Simulation summary

- Ca2MgO3 (calcium magnesium oxide) (space group P-3m1), Be_i: a hydrogen-like model (on r2SCAN's band mass) (remark: a hydrogen-like estimate) defect's donor level, below the conduction-band bottom 0.05 eV, defect's deepest level, from the nearer band edge 0.20 eV
- triclinic WO3, Cl_i: r2SCAN, against HSE06's band edges defect's donor level, below the conduction-band bottom 0.60 eV, defect's acceptor level, above the valence-band top 2.37 eV, defect's deepest level, from the nearer band edge 1.31 eV
- keatite (SiO2), N_O: r2SCAN, against HSE06's band edges defect's donor level, below the conduction-band bottom 6.17 eV, depth of N's deepest level 3.66 eV, defect's acceptor level, above the valence-band top 3.66 eV
- alpha-Ge, Fe_i: r2SCAN, against HSE06's band edges defect's donor level, below the conduction-band bottom 0.31 eV, defect's deepest level, from the nearer band edge 0.31 eV
- δ′-SrSiO3, Zn_i: r2SCAN, against HSE06's band edges defect's donor level, below the conduction-band bottom 2.44 eV, defect's acceptor level, above the valence-band top 5.71 eV, defect's deepest level, from the nearer band edge 2.44 eV
- diamond cubic Si (space group Fd-3m), Ir_Si: r2SCAN, against HSE06's band edges defect's donor level, below the conduction-band bottom 0.60 eV, defect's acceptor level, above the valence-band top 0.95 eV, defect's deepest level, from the nearer band edge 0.54 eV
- Sc2Se3 (space group Fddd), interstitial C: r2SCAN, against HSE06's band edges defect's donor level, below the conduction-band bottom 1.01 eV, defect's deepest level, from the nearer band edge 0.45 eV
- Bi24V2O41 (bismuth vanadium oxide) (space group P222), Ti_V: r2SCAN, against HSE06's band edges defect's donor level, below the conduction-band bottom 2.11 eV, defect's acceptor level, above the valence-band top 0.69 eV, defect's deepest level, from the nearer band edge 0.69 eV, peak of the defect's emission 1.36 eV, defect's classical barrier to capture 0.55 eV
- AgHg2AlS4 (silver mercury aluminum sulfide) (space group I-42m), Ag_i: a hydrogen-like model (on r2SCAN's band mass) (remark: a hydrogen-like estimate) defect's donor level, below the conduction-band bottom 0.01 eV, defect's deepest level, from the nearer band edge 0.01 eV
- M'-YTaO4 (space group P2/c), Pb on Y's site: r2SCAN, against HSE06's band edges defect's donor level, below the conduction-band bottom 3.46 eV, defect's acceptor level, above the valence-band top 2.22 eV, defect's deepest level, from the nearer band edge 2.22 eV
- cubic BaZrO3 (space group Pm-3m), interstitial Fe: r2SCAN, against HSE06's band edges defect's donor level, below the conduction-band bottom 0.73 eV, defect's deepest level, from the nearer band edge 2.20 eV
- 24R-SiC, B_C: r2SCAN, against HSE06's band edges defect's donor level, below the conduction-band bottom 2.23 eV, defect's deepest level, from the nearer band edge 0.94 eV, defect's acceptor level, above the valence-band top 0.94 eV, defect's classical barrier to capture 1.32 eV, peak energy of the acceptor's emission 1.33 eV
- As3 Ba3 O1 Ta1 (space group Pnma), Mn_Ta: r2SCAN+rVV10, against HSE06's band edges defect's donor level, below the conduction-band bottom 1.60 eV, defect's acceptor level, above the valence-band top 0.91 eV, defect's deepest level, from the nearer band edge 0.73 eV
- Ag2 Ge1 Mg1 O4 (space group I-4), Li_i: a hydrogen-like model (on r2SCAN's band mass) (remark: a hydrogen-like estimate) defect's donor level, below the conduction-band bottom 0.05 eV, defect's deepest level, from the nearer band edge 0.05 eV
- Ag2 In2 Se1 Te3 (space group C2), Br_i: r2SCAN+rVV10, against HSE06's band edges defect's donor level, below the conduction-band bottom 0.29 eV, defect's acceptor level, above the valence-band top 0.66 eV, defect's deepest level, from the nearer band edge 0.29 eV
- monoclinic SrAl2O4, K_i: a hydrogen-like model (on r2SCAN's band mass) (remark: a hydrogen-like estimate) defect's donor level, below the conduction-band bottom 0.08 eV, defect's deepest level, from the nearer band edge 0.08 eV